Calculated properties

* orthorhombic TiTa2NbO8 (Immm), pressurized to 2 GPa: DFT-r2SCAN lattice constant a 5.897 Å, b-axis length 6.785 Å, lattice constant c 6.851 Å, density ρ 7.641 g/cm^3, average nearest-neighbour interatomic distance 2.001 Å, distance from oxygen to the closest atom in its first coordination shell 1.991 Å
* SnSTe (P21/m), +2% biaxial strain in the (010) plane: PBE+D3(BJ) lattice constant a 6.220 Å, b-axis length 3.817 Å, lattice constant c 6.876 Å, density ρ 5.668 g/cm^3, average nearest-neighbour interatomic distance 2.726 Å, distance from tin to the closest atom in its first coordination shell 2.614 Å
* orthorhombic Rb3CoSi4 (Pmmn): DFT-PBE lattice constant a 6.956 Å, b-axis length 12.81 Å, lattice constant c 5.621 Å
* monoclinic ordered Ga0.5Al0.5P (P2/m): DFT-PBEsol lattice constant a 6.653 Å, b-axis length 3.843 Å, lattice constant c 6.823 Å, density ρ 3.194 g/cm^3, average nearest-neighbour interatomic distance 2.295 Å, lattice parameter β (conventional cell) 109.0 deg
* tetragonal Hf4NbN5 (I4/mmm): DFT-PBE lattice constant a 3.186 Å, lattice constant c 22.65 Å, density ρ 12.66 g/cm^3, average nearest-neighbour interatomic distance 2.236 Å
* CuAu-type copper indium selenide: DFT-PBE lattice constant a 4.174 Å, lattice constant c 5.838 Å, density ρ 5.490 g/cm^3, average nearest-neighbour interatomic distance 2.499 Å, distance from copper to the closest atom in its first coordination shell 2.446 Å, first-shell Cu bond distance (max.) 2.446 Å; vs experiment: CuInSe2 (chalcopyrite, I-42d): density = 5.65 g/cm³
* orthorhombic tungsten(V) oxide (Cmmm), +1% biaxial strain parallel to (001): rev-vdW-DF2 lattice constant a 3.991 Å, b-axis length 12.27 Å, lattice constant c 3.806 Å, density ρ 7.981 g/cm^3, average nearest-neighbour interatomic distance 1.925 Å, distance from oxygen to the closest atom in its first coordination shell 1.887 Å
* InCuO (C2/c), at 5 GPa: DFT-r2SCAN lattice constant a 6.756 Å, b-axis length 5.934 Å, lattice constant c 10.44 Å, density ρ 6.531 g/cm^3, average nearest-neighbour interatomic distance 1.982 Å, distance from oxygen to the closest atom in its first coordination shell 1.807 Å
* La2ScV (Pmm2): DFT (LDA) (remark: doubtful) lattice constant a 3.429 Å
* hexagonal NbPI (P-6m2): PBE+D3(BJ) lattice constant a 3.546 Å, lattice constant c 11.81 Å, density ρ 6.473 g/cm^3, average nearest-neighbour interatomic distance 2.657 Å, distance from niobium to the closest atom in its first coordination shell 2.501 Å, first-shell Nb bond distance (max.) 2.813 Å
* monoclinic ordered Hf0.25Ti0.75O2 (Cm), -0.5% biaxial strain parallel to (100): DFT-PBE lattice constant a 12.57 Å, b-axis length 3.807 Å, lattice constant c 6.685 Å, density ρ 4.874 g/cm^3, average nearest-neighbour interatomic distance 1.879 Å, distance from hafnium to the closest atom in its first coordination shell 1.949 Å
* cubic Ba2ErVO6 (Fm-3m): PBE+U lattice constant a 8.294 Å
* hexagonal MoVS4 (P-6m2), pressurized to 2 GPa: rev-vdW-DF2 lattice constant a 3.144 Å, lattice constant c 11.76 Å, density ρ 4.537 g/cm^3, average nearest-neighbour interatomic distance 2.371 Å, distance from molybdenum to the closest atom in its first coordination shell 2.400 Å, first-shell Mo bond distance (max.) 2.400 Å
* rhombohedral VWCN (R3m): DFT-PBE lattice constant a 3.038 Å, lattice constant c 14.90 Å, density ρ 10.91 g/cm^3, average nearest-neighbour interatomic distance 2.072 Å
* tetragonal ScZr2C3 (I4/mmm), +3% biaxial strain parallel to (110): DFT (LDA) lattice constant a 3.292 Å, lattice constant c 14.25 Å, density ρ 5.668 g/cm^3, average nearest-neighbour interatomic distance 2.278 Å, distance from zirconium to the closest atom in its first coordination shell 2.278 Å, first-shell Zr bond distance (max.) 2.377 Å
* orthorhombic Cd2MnV2O8 (Cmce): PBE+U lattice constant a 6.492 Å, b-axis length 12.41 Å, lattice constant c 8.773 Å